compound  case  method  remark  ⁷¹Ga quadrupole coupling constant (C_Q) [MHz]
amorphous InGaZnO4  Ga atom (bonded to 4 O; 3.30 Å from the defect) at an O vacancy (charge +2; the missing O was bonded to 2 In and 1 Ga; nearest metals Ga at 2.1 Å, In at 2.5 Å, In at 2.5 Å, Ga at 2.6 Å and Ga at 3.3 Å)  HSE06 on r2SCAN geometries  such values missed their lab check; a learned potential made the glass  -21.5